V_O defect in the interface region of a-Al₂O₃ on a-SiO₂, at a depth of 1.2 Å in amorphous Al₂O₃ from interface 1 by r2SCAN meta-GGA (remark: one site in one model; shallow levels aren't counted; the defect moves or rebonds away from this site; includes a wider rearrangement of the stack; a lower structure may be missing) => defect charge state with the Fermi level at the conduction band edge of amorphous Al₂O₃ -2 e